Simulation summary

Compound, Case, Method, Remark, C_Q (e²qQ/h) of ²H [MHz], Asymmetry η_Q of the quadrupole coupling tensor
a-InGaZnO4 obtained at a quenching rate of 270 K ps⁻¹, "H atom (neighbours Zn at 1.70 Å (which has 3 O), Zn at 1.73 Å (3 O), Zn at 2.21 Å (4 O); nearest O at 2.60 and 2.62 Å) at an O vacancy holding one H (charge -1; as H on metal; the missing O was bonded to 1 In, 1 Ga and 2 Zn; nearest metals Ga at 1.7 Å, Zn at 1.9 Å, In at 2.1 Å, Zn at 2.2 Å and Zn at 3.4 Å)", HSE06 on r2SCAN geometries, "such values missed their lab check, which had only other elements; a learned potential made the glass; metals trap two of the electrons, and in HSE06 such forms are almost never as stable as charge +1", 0.065, 0.06